We ran AMSET without the carriers' screening of phonons (r2SCAN's bands fitted to HSE06's, with spin-orbit coupling) on α-GeSe in Pnma and found that its p-type Seebeck coefficient S (10¹⁹ cm⁻³, 600 K, AMSET) is 420 μV/K, its intrinsic hole–polar-phonon scattering rate at 600 K is 117.8 per ps, its fraction of hole scattering due to polar phonons in the pure crystal at 600 K is 86 % and its hole conductivity σ_p from AMSET (10¹⁹ holes/cm³, 600 K) is 21 S/cm.